Calculated properties

Rb13Ba2Au5Br10 [I4] (distant dopant pair) was studied in r²SCAN, where its minimum distance between the two barium atoms equals 6.904 Å.
Within GGA-PBEsol, Rb9BaCu2Sb4 [P1] (distant dopant pair) is found to have a minimum distance between the two barium atoms of 5.281 Å.